r2SCAN+rVV10//rev-vdW-DF2 predicts that HCOOH* → COOH* + H* on Mo(110) precovered with 4.5 N(CH3)2/nm² (1.12 nm² cell) (remark: the same calculation in rev-vdW-DF2 missed its lab check on clean surfaces' barriers; the layer rearranges into a higher form than its reference, and a lower one may exist) has an activation barrier relative to the adsorbed reactant of 0.25 eV, an activation barrier for the back reaction starting from separately adsorbed products of 1.05 eV and a transition-state destabilization relative to the clean surface, both energies referenced to the gas (positive = less stable) of 0.58 eV.
r2SCAN gives Co on Al's site in wurtzite AlN (space group P63mc) (net spin 5 μB at charge +1 and 4 μB at charge 0) (remark: such barriers missed their lab check, and real ones can be far lower) a ΔE_b for hole capture, q = 0 (classical, from potential energy curves along the configuration coordinate) of 0.00 eV and a Marcus barrier for hole capture in charge state 0 of 0.00 eV.
LAK on r2SCAN geometries gives a Ga atom (bonded to 5 O at 1.81 to 2.08 Å) in amorphous oxide of Ga and Zn in the atomic ratio 2:1 (defect-free, quenched sample 4) (remark: such values missed their lab check; a learned potential made the glass) a nuclear quadrupole coupling constant C_Q of ⁷¹Ga of -19.7 MHz.
transition-state theory on r2SCAN+rVV10 with PBEsol's prefactor predicts that a single Ir adatom at a B-type step on Ir(111) with Ru in every other edge site (remark: this method missed its lab check on barriers; the slab's magnetism may be an artefact; the added element's arrangement is assumed; the prefactor is assumed, and may be tenfold off) has a push-out rate per path for descending the step at 25 °C of 73000 s⁻¹, a push-out rate per path for descending the step at 100 °C of 2.4e+06 s⁻¹, a push-out rate per path for descending the step at 250 °C of 1.3e+08 s⁻¹ and a push-out rate per path for descending the step at 400 °C of 1.1e+09 s⁻¹.
r2SCAN+rVV10 predicts that a shorted metal-ferroelectric-metal structure of Pca2_1 Hf0.5Zr0.5O2(001) with Ti-terminated TiN(111) as top and bottom electrodes (8 cation planes thick, ordered alloy, rock-salt TiN strained to fit the film, abrupt single-domain model, polarization counted from cubic fluorite, with W in place of all the outermost cations and 1 O added for each outermost cation at its top interface, polarized away from the top interface, planes counted from the interface that the polarization points away from) (remark: not checked against measurements; the film became distorted at an interface) has a local cation–anion polar displacement normal to the interface at cation plane 1 of -0.12 Å, a local cation–anion polar displacement normal to the interface at cation plane 2 of 0.20 Å, a local cation–anion polar displacement normal to the interface at cation plane 3 of 0.20 Å, a local cation–anion polar displacement normal to the interface at cation plane 4 of 0.21 Å, a local cation–anion polar displacement normal to the interface at cation plane 5 of 0.21 Å and a local cation–anion polar displacement normal to the interface at cation plane 6 of 0.21 Å.
LAK on r2SCAN geometries predicts that an O atom (bonded to 3 In and 1 Ga; 3.96 Å from the defect) at an O vacancy holding two H (charge +2; as one H on metal and a hydroxyl; the missing O was bonded to 2 In and 1 Ga; nearest metals Ga at 1.7 Å, In at 2.3 Å, In at 2.9 Å, In at 3.3 Å and Zn at 3.4 Å) in amorphous In-Ga-Zn oxide (In:Ga:Zn = 3:1:1) (remark: such values missed their lab check; a learned potential made the glass; includes a lasting rearrangement of the glass) has a C_Q (e²qQ/h) of ¹⁷O of -2.32 MHz.
HSE06 gives the H_i-Y_Hf complex in HfO2 (space group Pca21) (charge +1, spin 1/2, about C1 symmetry, nucleus: O with 3 Hf at 2.08 to 2.18 Å and 1 Y at 3.06 Å, 2.72 Å from the atom with the most spin) (remark: the electron may be partly the host's own) a principal component of A(¹⁷O) with the smallest absolute value of 0.41 MHz, a ¹⁷O principal hyperfine coupling constant (middle by magnitude) of 0.70 MHz, a principal component of A(¹⁷O) with the largest absolute value of -24.5 MHz and a core correction A_1c to the ¹⁷O Fermi-contact hyperfine coupling of 7.00 MHz.
r2SCAN+rVV10 predicts that Ba_Mo in 2H-MoTe2 (remark: this charge state isn't settled) has a barium Bader net charge at a total defect charge of 0 of 1.07 e, a barium Bader net charge at a total defect charge of -2 of 1.05 e and a barium Bader net charge at a total defect charge of -3 of 1.03 e.
r2SCAN + T-matrix and Boltzmann transport predicts that Al_Zn in zincblende ZnSe (space group F-43m) (charge +1, no free-carrier scattering, 1e20 defects/cm³) (remark: this method missed its lab check on dopants that give free carriers; the defect's scattering is probably a little low) has a κ_ph at 300 K for a 20 nm phonon-boundary scattering length of 3.77 W/mK, a κ_ph at 300 K for a 100 nm phonon-boundary scattering length of 7.36 W/mK and a κ_ph at 300 K for a 1000 nm phonon-boundary scattering length of 12.3 W/mK.
HSE06 ΔSCF on r2SCAN+rVV10 geometries gives a C atom (bonded to H, 2 C and Hf; C-C 1.46 Å, C-Hf 2.42 Å) of intact adsorbed HfCp2Cl2 on hydroxylated monoclinic ZrO2(-111), with 4.5 bridging OH per nm² (coverage 0.75 per nm²) (remark: its lab check passed, but had no case like this; partly dissociated, with a bond stretched by over 18%; at best metastable, as a reacted form is lower; a bond of the surface opens) a C 1s core-level binding energy (CLBE, from the surface's pre-adsorption vacuum level, aligned to one measured peak) of 288.16 eV.
rev-vdW-DF2 gives the band of the C-C stretch of CH bonded to two C and Hf (mixed with the bend of CH bonded to two C and Hf; the 2nd highest in wavenumber of 3 such; 6 modes per cell) at the reacting site after the step O-H* + Hf(MeCp)2Me(OMe) → O-Hf(MeCp)2Me* + MeOH on alpha-cristobalite SiO2 (101) surface carrying 4.9 × 10¹⁴ single silanols/cm² (1.6 nm² cell) (remark: not checked against measurements; the product may have lower forms) an IR intensity per cell from the dynamic dipole normal to the surface of 1.8 km/mol.
PBE0-D3(BJ)/SMD//B3LYP-D4 predicts that the aqueous cleavage of the Mo-N bond of MoO2(OH)-NHMoO2OH (a cluster model of the oxidised surface of a nitride of Mo) by H3PO4 (3 further explicit waters, etchant at 1 mol/L, a path on which the metal first binds the new group) (remark: this method missed its lab check; the change with temperature is unreliable; rough, as its top isn't a saddle; the metal has fewer neighbors than in many solids, so may react far more easily than its film; the metal may hold too few waters; ωB97M-V's barriers on metals are below measured ones; forms with a further bridge, which can be much lower, were left out) has a base-10 logarithm of the per-bond Eyring rate in s⁻¹ at 80 °C and an etchant concentration of 1 mol L⁻¹ of 10.7 and a base-10 logarithm of the per-bond Eyring rate in s⁻¹ at 160 °C and an etchant concentration of 1 mol L⁻¹ of 9.0.
r2SCAN gives an Rh atom dissolved interstitially in amorphous ZrSiO4 (Fermi level at mid-gap) (remark: not checked against measurements; a learned potential made the glass) a most stable charge state of 1 e.
r2SCAN gives an O atom (bonded to 2 Ga and 1 Zn; 3.54 Å from the defect) at an O vacancy with one H 3.9 Å away (charge -1; as H on metal; the missing O was bonded to 3 Ga; the metals nearest to the vacant site are Ga at 1.3 Å, Ga at 1.5 Å, Zn at 1.8 Å, Zn at 3.2 Å and Zn at 3.3 Å) in amorphous Ga-Zn oxide (Ga:Zn = 1:1) (remark: such values missed their lab check; a learned potential made the glass; metals trap two of the electrons) a C_Q (e²qQ/h) of ¹⁷O of 5.65 MHz and a η (EFG) of 0.27.
r2SCAN+rVV10 on rescaled PBEsol geometries predicts that the open step along [11-2] on the (111) surface of Pt (space group Fm-3m) (unreconstructed, one layer high, from the vicinal (243) surface with terraces 8.3 Å wide) (remark: such dipoles came out smaller than the few measured ones) has a step-edge dipole p_step per unit cell along the step (positive if the work function drops) of 0.266 D.
PBEsol ΔSCF on r2SCAN geometries predicts that Ir_i in beta-Si3N4 (space group P63/m) (charge +3, atom: Ir with 6 N at 2.27 Å and 6 Si at 2.84 Å, part of the defect) (remark: such values missed their lab check, which had only other elements; the frozen core may make Ir's shifts too large; less sure, as charge may have moved towards the hole) has an Ir 4f core-level binding energy shift relative to interstitial Ir in charge state -3 of 6.58 eV.
optB88-vdW//rev-vdW-DF2 predicts that the surface reaction Si3H8* → SiH3SiH2* + SiH3* on the Si termination of HfSi(210) indexed with b < c < a (remark: the same calculation in rev-vdW-DF2 missed its lab check; an adsorbate has partly split) has an activation barrier relative to the adsorbed reactant of 0.10 eV.
HSE06 at r2SCAN's lattice gives the H_i-N_O complex in θ-Al2O3 (charge 0, at a 3-fold site of O, Cs symmetry) a bond length r(H–N) in the defect centre of 1.010 Å and a H...O separation between the hydrogen of the defect and the closest acceptor it points towards of 2.223 Å.
r2SCAN on HSE06 geometries predicts that the Li_Mg-Ga_Mg complex in periclase (MgO) (charge +1, spin 1/2, about Cs symmetry, nucleus: O with 6 Mg at 2.08 to 2.15 Å, 2.92 Å from the atom with the most spin, mean of 2 alike) (remark: HSE06, which gave the structure, may spread the hole too far) has a ¹⁷O quadrupole coupling constant of -0.88 MHz and a spin density integrated over the atom's Voronoi cell of 0.046 electrons.
HSE06 on r2SCAN geometries gives zinc-blende SiC (3C, F-43m) with 6.25% Ti substitution on the Si sublattice (3.0×10²¹ dopants/cm³) (periodic array of neutral dopants, at the undoped r2SCAN lattice, no spin-orbit coupling) (remark: not checked against measurements) a band center of the second-lowest Ti d-derived conduction-band level relative to E_VBM of 4.01 eV, a second-lowest Ti d resonant band minimum in the conduction band relative to the VBM of 3.66 eV, an upper band edge of the 2nd-lowest Ti d level in the CB above the VB edge of 4.16 eV, a percent occupancy of the second-lowest Ti d resonant level in the conduction band of 0.0 % and a Ti projection of the second-lowest Ti d-like band in the CB of 70 %.
HSE06 on r2SCAN geometries predicts that a Ga atom (bonded to 3 O and 1 H; to 4 O without the defect; 1.69 Å from the defect) at an O vacancy holding one H (charge +1; as H on metal; the missing O was bonded to 2 Ga; nearest metals Ga at 1.8 Å, Ga at 2.0 Å, Ga at 2.7 Å, In at 3.3 Å and In at 3.6 Å) in amorphous oxide of In and Ga in the atomic ratio 1:2 (remark: such values missed their lab check; a learned potential made the glass) has a nuclear quadrupole coupling constant C_Q of ⁷¹Ga of -26.8 MHz.
r2SCAN + one-dimensional multiphonon theory with HSE06 coupling predicts that Ti on La's site in hexagonal La2O3 (space group P-3m1) (net spin 1 μB at charge 0 and 0 μB at charge -1, in a metastable form at charge 0) (remark: the spin is unsure; one vibration describes it poorly; such values missed their lab check badly, and real capture can be far faster) has an electron capture cross section by direct multiphonon emission at 300 K for the defect in charge state 0 of 5.1e-18 cm².
r2SCAN molecular dynamics predicts that the recoil ejection of In from the surface of rearranged form of amorphous InGaZnO4 with OH (kick along the outward normal to the In atom, which has 6 In-O bonds to the surface and lies 2.19 Å below the highest atom, 1.16 nm² cell at 0 K, one trajectory after a recoil of 10.3 eV, the departing fragment being the kicked atoms with any ligands that hung on them, less any that have broken away) (remark: may be off, as the trajectory didn't conserve energy well; a learned potential made the glass) has a perpendicular kinetic energy of the ejecting fragment, t = 181.18 fs of 0.45 eV, a perpendicular kinetic energy of the ejecting fragment, t = 238.18 fs of 0.82 eV and a perpendicular kinetic energy of the ejecting fragment, t = 289.18 fs of 0.53 eV.
optB88-vdW on rev-vdW-DF2 geometries gives an ordered monolayer of the amine C12H27N (R-NH2 → RNH2*, R = dodecyl) on bare wurtzite ZnO(10-10) (2.98 molecules per nm², 1 per cell) (remark: this kind of calculation missed its lab check; such changes were mostly too negative) a coating-induced vacuum level shift without band bending of -2.05 eV.